Relaxed structures from a DFT study of N on O's site next to Y on Hf's site in HfO2 (Pca21)

They can include metastable forms and reference structures, such as a clean host or a free molecule. Learned potentials proposed many of the starting structures, and made any amorphous part.

A periodic cell (Hf47NO95Y), relaxed in DD-r2SCAN (21.2% exact exchange):
144
Lattice="-5.2256 -10.0338 5.043 -5.2256 5.0169 -10.086 5.2256 -5.0169 -10.086" pbc="T T T"
Y -0.161 -1.208 -17.635
O -1.393 -4.96 -16.436
O -1.38 0.295 -16.327
O -2.647 -2.805 -15.88
N -1.17 -2.438 -15.832
Hf -2.449 -6.193 -15.121
Hf 0.163 -3.928 -15.126
Hf -2.438 -0.939 -15.034
O -3.85 -5.208 -13.869
O -1.243 -4.815 -13.863
O -3.861 -0.12 -13.814
O -1.187 0.237 -13.831
O -4.484 -2.821 -13.398
O -4.534 -7.869 -13.298
O -1.916 -7.168 -13.313
O 0.68 -2.861 -13.338
O -1.96 -2.06 -13.179
Hf -2.77 -8.86 -12.589
Hf -5.39 -6.2 -12.574
Hf -0.172 -6.198 -12.596
Hf -2.777 -3.817 -12.605
Hf 2.434 -3.845 -12.614
Hf -0.163 -1.175 -12.575
Hf -2.782 1.221 -12.556
O -4.008 -5.181 -11.355
O 1.212 -5.196 -11.357
O 3.84 -4.802 -11.379
O -3.947 -10.155 -11.281
O -1.375 -9.823 -11.33
O -1.391 -4.81 -11.348
O -4.01 -0.185 -11.338
O -1.389 0.213 -11.329
O -3.306 -7.817 -10.793
O -0.687 -7.163 -10.775
O -5.904 -7.128 -10.753
O -3.318 -2.862 -10.782
O 1.917 -2.863 -10.8
O -5.922 -2.175 -10.818
O -0.671 -2.148 -10.756
O -3.307 2.181 -10.801
Hf -2.458 -11.18 -10.08
Hf 0.181 -8.861 -10.069
Hf -5.019 -8.822 -10.07
Hf -2.433 -6.159 -10.078
Hf 2.785 -6.175 -10.114
Hf -5.064 -3.858 -10.077
Hf 0.167 -3.856 -10.075
Hf -2.441 -1.174 -10.095
Hf -5.061 1.176 -10.099
O 3.928 -4.75 -8.872
O -6.425 0.144 -8.857
O -3.829 -10.221 -8.793
O -1.212 -9.84 -8.807
O -3.828 -5.225 -8.828
O 1.372 -5.228 -8.824
O -6.45 -4.825 -8.825
O -1.218 -4.817 -8.821
O -3.825 -0.276 -8.83
O -1.225 0.199 -8.825
O 3.285 -7.256 -8.46
O -4.48 2.045 -8.367
O -1.919 -12.184 -8.261
O -7.139 -7.156 -8.261
O -1.893 -7.174 -8.257
O -4.529 -2.914 -8.251
O 0.709 -2.858 -8.27
O -7.127 -2.188 -8.305
O -1.911 -2.168 -8.267
O -4.51 -7.862 -8.242
O 0.729 -7.901 -8.226
Hf 2.542 -8.904 -7.649
Hf -5.392 -6.172 -7.559
Hf -0.144 -6.198 -7.574
Hf -2.77 -3.862 -7.56
Hf -8.018 -3.846 -7.568
Hf 2.453 -3.85 -7.575
Hf -5.379 -1.214 -7.572
Hf -0.178 -1.167 -7.571
Hf -2.805 1.152 -7.594
Hf -0.162 -11.192 -7.541
Hf -2.778 -8.86 -7.547
O -4.012 -10.219 -6.282
O 1.208 -10.068 -6.294
O -1.424 -9.854 -6.28
O -9.236 -5.197 -6.312
O -3.989 -5.227 -6.303
O 1.244 -5.22 -6.283
O -6.622 -4.813 -6.301
O -1.371 -4.846 -6.304
O -3.99 -0.218 -6.312
O -1.41 0.202 -6.302
O -8.568 -2.803 -5.799
O -0.7 -2.151 -5.76
O -3.488 2.25 -5.813
O -0.686 -12.158 -5.719
O -3.271 -7.882 -5.724
O -5.908 -7.164 -5.747
O -0.573 -7.194 -5.741
O -3.294 -2.88 -5.747
O 1.914 -2.858 -5.734
O -5.914 -2.192 -5.73
Hf -2.444 -1.179 -5.05
Hf 0.16 -13.882 -5.029
Hf -2.471 -11.224 -5.027
Hf -5.059 -8.855 -5.034
Hf 0.074 -8.934 -4.972
Hf -7.662 -6.165 -5.032
Hf -2.419 -6.184 -5.035
Hf -5.043 -3.865 -5.039
Hf 0.163 -3.821 -5.034
O -3.84 -10.224 -3.774
O -1.237 -9.851 -3.765
O -3.802 -5.227 -3.782
O -8.99 -5.124 -3.825
O -6.411 -4.83 -3.77
O -1.208 -4.829 -3.786
O -3.842 -0.218 -3.781
O -1.241 0.201 -3.799
O -1.93 -12.163 -3.19
O -4.533 -7.873 -3.221
O -7.149 -7.169 -3.225
O -1.886 -7.202 -3.246
O -4.534 -2.868 -3.23
O 0.701 -2.821 -3.238
O -1.915 -2.162 -3.249
Hf -2.805 -8.864 -2.508
Hf -5.4 -6.187 -2.509
Hf -0.165 -6.176 -2.516
Hf -2.787 -3.842 -2.521
Hf -0.174 -1.146 -2.531
O -4.024 -10.227 -1.261
O -1.411 -9.83 -1.259
O -4.016 -5.217 -1.255
O -1.412 -4.844 -1.279
O -0.699 -2.158 -0.764
O -3.339 -7.873 -0.722
O -5.98 -7.19 -0.713
O -3.336 -2.853 -0.742
Hf -2.453 -11.196 0.006
Hf -5.079 -8.864 -0.002
Hf -2.444 -6.205 -0.017
O -3.839 -10.206 1.25
O -3.818 -5.238 1.256
O -4.544 -7.864 1.806

A periodic cell (Hf47NO95Y, charge +2), relaxed in r2SCAN:
144
Lattice="-5.2462 -10.0603 5.0588 -5.2462 5.0301 -10.1176 5.2462 -5.0301 -10.1176" pbc="T T T"
Y -0.071 -1.142 -17.78
O -1.333 -4.825 -16.457
O -1.362 0.247 -16.447
O -2.781 -2.79 -15.737
Hf -2.421 -6.212 -15.179
Hf -2.563 -0.761 -15.188
Hf 0.239 -4.036 -15.112
N -1.481 -2.561 -15.071
O -3.851 -5.262 -13.899
O -1.218 -4.903 -13.857
O -1.214 0.205 -13.897
O -3.881 -0.118 -13.844
O -1.869 -2.3 -13.685
O -1.924 -7.215 -13.361
O -4.485 -2.856 -13.372
O 0.695 -2.852 -13.392
O -4.564 -7.914 -13.326
Hf -2.768 -8.887 -12.627
Hf -0.169 -6.261 -12.594
Hf -5.426 -6.24 -12.618
Hf -2.828 -3.972 -12.609
Hf 2.46 -3.846 -12.631
Hf -0.092 -1.129 -12.63
Hf -2.801 1.25 -12.579
O -1.381 -9.857 -11.362
O -4.032 -5.227 -11.378
O 1.209 -5.21 -11.381
O -1.42 -4.869 -11.353
O 3.841 -4.826 -11.403
O -4.024 -0.196 -11.371
O -1.399 0.174 -11.4
O -3.961 -10.195 -11.309
O -0.745 -2.216 -10.959
O -3.332 -2.86 -10.886
O -3.315 -7.853 -10.82
O -5.938 -7.173 -10.795
O -0.691 -7.205 -10.783
O 1.911 -2.85 -10.834
O -5.951 -2.178 -10.826
O -3.318 2.18 -10.811
Hf -2.459 -11.225 -10.115
Hf 0.184 -8.906 -10.096
Hf -5.027 -8.844 -10.102
Hf -2.448 -6.202 -10.076
Hf 2.794 -6.198 -10.107
Hf -5.09 -3.865 -10.109
Hf 0.152 -3.864 -10.126
Hf -2.459 -1.182 -10.132
Hf -5.081 1.165 -10.128
O -3.842 -5.228 -8.851
O 1.373 -5.237 -8.854
O -6.474 -4.829 -8.854
O 3.946 -4.738 -8.919
O -3.842 -0.272 -8.86
O -6.477 0.166 -8.876
O -1.229 0.199 -8.877
O -3.832 -10.247 -8.817
O -1.216 -9.867 -8.833
O -1.219 -4.826 -8.84
O -1.924 -12.215 -8.282
O -4.528 -7.887 -8.275
O -7.167 -7.17 -8.28
O -1.907 -7.19 -8.264
O 3.293 -7.221 -8.314
O -4.538 -2.895 -8.296
O 0.712 -2.838 -8.337
O -7.159 -2.168 -8.299
O -1.9 -2.185 -8.336
O -4.539 2.022 -8.35
O 0.732 -7.922 -8.227
Hf 2.526 -8.94 -7.671
Hf -0.159 -11.221 -7.564
Hf -2.772 -8.88 -7.567
Hf -5.409 -6.181 -7.589
Hf -0.163 -6.211 -7.603
Hf -8.049 -3.852 -7.597
Hf -2.78 -3.866 -7.583
Hf 2.445 -3.832 -7.645
Hf -5.395 -1.199 -7.609
Hf -0.175 -1.147 -7.615
Hf -2.818 1.156 -7.622
O -4.027 -10.249 -6.307
O 1.248 -10.103 -6.301
O -1.412 -9.864 -6.296
O -9.268 -5.207 -6.329
O -4.016 -5.24 -6.319
O 1.181 -5.169 -6.344
O -1.4 -4.856 -6.311
O -6.639 -4.808 -6.322
O -3.968 -0.257 -6.326
O -1.408 0.21 -6.329
O -5.937 -7.19 -5.778
O -3.298 -2.89 -5.761
O -8.587 -2.806 -5.805
O -5.923 -2.155 -5.755
O -0.697 -2.149 -5.804
O -3.559 2.254 -5.836
O -0.689 -12.189 -5.742
O -3.28 -7.905 -5.742
O -0.555 -7.199 -5.739
O 1.946 -2.913 -5.72
Hf 0.171 -13.9 -5.062
Hf -7.673 -6.173 -5.064
Hf -5.057 -3.868 -5.058
Hf -2.428 -1.191 -5.071
Hf -2.465 -11.236 -5.048
Hf -5.073 -8.861 -5.048
Hf 0.108 -8.934 -4.976
Hf -2.433 -6.2 -5.044
Hf 0.114 -3.799 -5.032
O -3.846 -10.242 -3.795
O -1.218 -9.871 -3.777
O -3.815 -5.24 -3.792
O -9.015 -5.141 -3.846
O -6.428 -4.849 -3.785
O -1.212 -4.848 -3.781
O -3.841 -0.221 -3.783
O -1.238 0.199 -3.804
O -1.911 -2.181 -3.257
O -1.947 -12.18 -3.207
O -4.554 -7.897 -3.235
O -7.192 -7.188 -3.236
O -1.893 -7.226 -3.245
O -4.544 -2.884 -3.23
O 0.691 -2.826 -3.226
Hf -2.807 -8.893 -2.514
Hf -5.423 -6.207 -2.518
Hf -0.175 -6.214 -2.508
Hf -2.791 -3.863 -2.522
Hf -0.179 -1.141 -2.519
O -4.033 -10.275 -1.265
O -1.413 -9.862 -1.258
O -4.033 -5.24 -1.254
O -1.415 -4.857 -1.27
O -3.35 -7.902 -0.719
O -6.017 -7.223 -0.715
O -3.33 -2.87 -0.706
O -0.696 -2.15 -0.697
Hf -2.466 -11.23 0.007
Hf -5.092 -8.897 -0.002
Hf -2.462 -6.225 -0.014
O -3.853 -10.242 1.259
O -3.84 -5.256 1.267
O -4.561 -7.885 1.817

A periodic cell (Hf47NO95Y, charge +1, net moment 1 μB), relaxed in r2SCAN:
144
Lattice="-5.2462 -10.0603 5.0588 -5.2462 5.0301 -10.1176 5.2462 -5.0301 -10.1176" pbc="T T T"
Y -0.107 -1.164 -17.735
O -1.37 -4.918 -16.499
O -1.379 0.261 -16.387
O -2.542 -2.748 -15.95
N -1.214 -2.442 -15.741
Hf -2.446 -6.195 -15.177
Hf 0.237 -4.015 -15.17
Hf -2.486 -0.852 -15.047
O -3.86 -5.216 -13.916
O -1.234 -4.821 -13.913
O -1.196 0.27 -13.866
O -3.882 -0.09 -13.822
O -4.482 -2.806 -13.478
O -1.927 -7.179 -13.363
O 0.69 -2.868 -13.401
O -4.553 -7.896 -13.333
O -1.953 -2.073 -13.273
Hf -2.77 -8.873 -12.628
Hf -5.414 -6.225 -12.611
Hf -0.177 -6.218 -12.628
Hf 2.45 -3.854 -12.645
Hf -2.788 -3.831 -12.648
Hf -0.161 -1.18 -12.62
Hf -2.795 1.257 -12.564
O -1.384 -9.847 -11.361
O -4.028 -5.195 -11.393
O 1.216 -5.218 -11.386
O -1.402 -4.824 -11.384
O 3.849 -4.812 -11.401
O -4.034 -0.182 -11.359
O -1.402 0.208 -11.363
O -3.957 -10.187 -11.312
O -5.947 -2.187 -10.855
O -3.315 -7.836 -10.829
O -5.931 -7.158 -10.787
O -0.69 -7.186 -10.814
O -3.336 -2.859 -10.841
O 1.924 -2.87 -10.837
O -0.679 -2.165 -10.809
O -3.322 2.194 -10.8
Hf -2.462 -11.213 -10.109
Hf 0.174 -8.889 -10.109
Hf -5.028 -8.841 -10.1
Hf -2.442 -6.173 -10.11
Hf 2.8 -6.199 -10.125
Hf -5.084 -3.873 -10.114
Hf 0.168 -3.869 -10.108
Hf -2.452 -1.178 -10.129
Hf -5.083 1.178 -10.122
O -3.837 -5.236 -8.857
O -6.471 -4.831 -8.852
O 3.955 -4.755 -8.899
O -3.838 -0.278 -8.853
O -6.463 0.137 -8.902
O -1.228 0.203 -8.854
O -3.845 -10.25 -8.818
O -1.215 -9.866 -8.831
O 1.386 -5.246 -8.839
O -1.217 -4.831 -8.848
O 3.313 -7.27 -8.421
O -1.924 -12.216 -8.278
O -4.526 -7.876 -8.273
O 0.742 -7.923 -8.254
O -7.175 -7.155 -8.27
O -1.898 -7.196 -8.288
O -4.544 -2.919 -8.28
O 0.715 -2.865 -8.297
O -7.157 -2.186 -8.328
O -1.916 -2.177 -8.298
O -4.529 2.023 -8.344
Hf 2.536 -8.969 -7.727
Hf -0.168 -11.225 -7.564
Hf -2.791 -8.882 -7.572
Hf -5.409 -6.18 -7.587
Hf -0.151 -6.219 -7.598
Hf -8.049 -3.851 -7.596
Hf -2.777 -3.874 -7.585
Hf 2.46 -3.859 -7.599
Hf -5.398 -1.221 -7.611
Hf -0.177 -1.166 -7.605
Hf -2.804 1.152 -7.625
O -4.036 -10.249 -6.3
O 1.229 -10.051 -6.316
O -1.44 -9.883 -6.296
O -9.268 -5.202 -6.324
O -4.009 -5.241 -6.321
O 1.232 -5.234 -6.285
O -1.38 -4.858 -6.32
O -6.641 -4.805 -6.318
O -3.976 -0.257 -6.331
O -1.41 0.205 -6.319
O -5.935 -7.182 -5.769
O -0.577 -7.222 -5.768
O -3.296 -2.897 -5.756
O -8.597 -2.791 -5.817
O -0.693 -2.156 -5.783
O -3.5 2.24 -5.826
O -0.683 -12.18 -5.731
O -3.286 -7.901 -5.743
O 1.935 -2.887 -5.731
O -5.926 -2.172 -5.747
Hf 0.164 -13.904 -5.052
Hf -5.079 -8.876 -5.055
Hf -7.676 -6.165 -5.055
Hf -2.431 -6.2 -5.051
Hf -5.057 -3.866 -5.057
Hf -2.428 -1.199 -5.067
Hf -2.49 -11.255 -5.042
Hf 0.045 -8.964 -4.981
Hf 0.151 -3.821 -5.04
O -3.856 -10.253 -3.785
O -1.248 -9.885 -3.764
O -3.815 -5.24 -3.794
O -9.022 -5.139 -3.833
O -6.432 -4.835 -3.78
O -1.21 -4.845 -3.793
O -3.847 -0.229 -3.791
O -1.242 0.203 -3.803
O -1.889 -7.23 -3.256
O -1.917 -2.171 -3.25
O -1.942 -12.202 -3.198
O -4.554 -7.894 -3.232
O -7.188 -7.183 -3.234
O -4.553 -2.874 -3.23
O 0.697 -2.814 -3.232
Hf -2.821 -8.892 -2.516
Hf -5.423 -6.206 -2.519
Hf -0.169 -6.193 -2.519
Hf -2.798 -3.855 -2.529
Hf -0.175 -1.139 -2.527
O -4.04 -10.268 -1.261
O -1.419 -9.858 -1.258
O -4.036 -5.234 -1.262
O -1.42 -4.855 -1.284
O -3.355 -7.902 -0.725
O -6.005 -7.211 -0.713
O -3.334 -2.873 -0.719
O -0.693 -2.152 -0.733
Hf -2.465 -11.224 0.008
Hf -5.099 -8.893 -0.003
Hf -2.456 -6.233 -0.037
O -3.845 -5.276 1.247
O -3.852 -10.232 1.258
O -4.566 -7.886 1.819

A periodic cell (Hf47NO95Y), relaxed in r2SCAN:
144
Lattice="-5.2462 -10.0603 5.0588 -5.2462 5.0301 -10.1176 5.2462 -5.0301 -10.1176" pbc="T T T"
Y -0.163 -1.209 -17.693
O -1.401 -4.97 -16.487
O -1.387 0.301 -16.38
O -2.665 -2.809 -15.931
N -1.162 -2.438 -15.875
Hf -2.458 -6.209 -15.171
Hf 0.167 -3.94 -15.175
Hf -2.445 -0.936 -15.085
O -3.861 -5.224 -13.911
O -1.245 -4.825 -13.905
O -3.873 -0.124 -13.855
O -1.186 0.238 -13.875
O -1.926 -7.187 -13.354
O 0.682 -2.868 -13.378
O -4.507 -2.83 -13.435
O -4.555 -7.89 -13.337
O -1.97 -2.067 -13.217
Hf 2.444 -3.855 -12.657
Hf -2.781 -8.883 -12.63
Hf -5.412 -6.217 -12.615
Hf -0.174 -6.214 -12.639
Hf -2.789 -3.827 -12.646
Hf -0.165 -1.18 -12.618
Hf -2.794 1.224 -12.597
O -1.385 -9.846 -11.363
O -4.029 -5.196 -11.388
O 1.212 -5.212 -11.391
O -1.401 -4.82 -11.381
O 3.852 -4.813 -11.414
O -4.03 -0.188 -11.371
O -1.399 0.216 -11.364
O -3.966 -10.183 -11.315
O -3.317 -7.837 -10.826
O -0.688 -7.182 -10.81
O -5.925 -7.146 -10.786
O -3.329 -2.87 -10.813
O 1.927 -2.871 -10.833
O -5.943 -2.18 -10.85
O -0.671 -2.154 -10.788
O -3.318 2.187 -10.835
Hf -2.466 -11.209 -10.113
Hf 0.182 -8.884 -10.103
Hf -5.037 -8.844 -10.103
Hf -2.441 -6.174 -10.111
Hf 2.796 -6.191 -10.149
Hf -5.084 -3.868 -10.111
Hf 0.167 -3.867 -10.11
Hf -2.45 -1.178 -10.131
Hf -5.08 1.18 -10.134
O -3.839 -5.241 -8.854
O 1.382 -5.244 -8.851
O -6.471 -4.836 -8.85
O 3.946 -4.76 -8.9
O -3.835 -0.281 -8.856
O -6.446 0.146 -8.884
O -1.226 0.202 -8.851
O -3.839 -10.249 -8.818
O -1.212 -9.865 -8.833
O -1.218 -4.829 -8.847
O 3.295 -7.274 -8.486
O -4.5 2.049 -8.393
O -1.928 -12.217 -8.286
O -4.529 -7.882 -8.267
O 0.731 -7.921 -8.253
O -7.169 -7.176 -8.286
O -1.901 -7.194 -8.283
O -4.549 -2.923 -8.275
O 0.711 -2.865 -8.295
O -7.157 -2.194 -8.33
O -1.92 -2.175 -8.292
Hf 2.552 -8.928 -7.676
Hf -0.162 -11.222 -7.566
Hf -2.789 -8.883 -7.572
Hf -5.414 -6.188 -7.585
Hf -0.145 -6.217 -7.599
Hf -8.05 -3.856 -7.594
Hf -2.781 -3.873 -7.586
Hf 2.461 -3.859 -7.603
Hf -5.4 -1.217 -7.599
Hf -0.18 -1.17 -7.597
Hf -2.817 1.153 -7.622
O -4.033 -10.248 -6.3
O 1.209 -10.094 -6.313
O -1.435 -9.879 -6.298
O -9.277 -5.212 -6.33
O -4.009 -5.243 -6.321
O 1.246 -5.235 -6.302
O -1.38 -4.858 -6.322
O -6.652 -4.823 -6.318
O -4.008 -0.224 -6.332
O -1.42 0.205 -6.32
O -5.93 -7.183 -5.764
O -0.573 -7.214 -5.758
O -3.304 -2.889 -5.764
O 1.923 -2.864 -5.751
O -8.6 -2.81 -5.817
O -0.701 -2.157 -5.778
O -3.5 2.256 -5.828
O -0.686 -12.19 -5.735
O -3.283 -7.902 -5.741
O -5.935 -2.197 -5.747
Hf -5.079 -8.879 -5.053
Hf -7.691 -6.181 -5.051
Hf -2.428 -6.201 -5.052
Hf -5.062 -3.875 -5.058
Hf 0.164 -3.832 -5.053
Hf -2.453 -1.183 -5.069
Hf 0.161 -13.919 -5.048
Hf -2.481 -11.254 -5.045
Hf 0.074 -8.958 -4.987
O -3.851 -10.252 -3.784
O -1.239 -9.875 -3.774
O -3.813 -5.243 -3.793
O -9.021 -5.138 -3.836
O -6.432 -4.841 -3.78
O -1.209 -4.84 -3.796
O -3.853 -0.222 -3.791
O -1.241 0.203 -3.81
O -1.897 -7.221 -3.254
O -1.924 -2.168 -3.258
O -1.94 -12.195 -3.199
O -4.553 -7.893 -3.231
O -7.18 -7.189 -3.234
O -4.554 -2.875 -3.24
O 0.701 -2.829 -3.248
Hf -2.818 -8.887 -2.518
Hf -5.423 -6.204 -2.519
Hf -0.167 -6.192 -2.526
Hf -2.799 -3.852 -2.532
Hf -0.176 -1.149 -2.542
O -4.045 -10.256 -1.263
O -1.421 -9.853 -1.261
O -4.037 -5.232 -1.258
O -1.423 -4.854 -1.282
O -0.699 -2.163 -0.765
O -3.351 -7.893 -0.724
O -6.003 -7.209 -0.714
O -3.346 -2.861 -0.745
Hf -2.462 -11.225 0.003
Hf -5.099 -8.887 -0.005
Hf -2.454 -6.221 -0.019
O -3.85 -10.235 1.255
O -3.829 -5.255 1.261
O -4.564 -7.884 1.812
